DFT-LDA gives a two-dimensional crystal of TaSn2S4Se2 (C2/m, No. 12) (2 layers) a density of states N(E) averaged over approximately E_F ± 0.2 eV of 0.208 states/eV per atom.